Calculated properties

PBEsol gives Cd$_4$SeS$_3$ in P$\bar{4}$3m, No. 215 a θ$_D$^el of 209.3 K.